Computed values

| compound | space group | method | volume [Å³ per atom] |
|---|---|---|---|
| monoclinic Cr3MoO8 | No. 6 | PBE | 11 |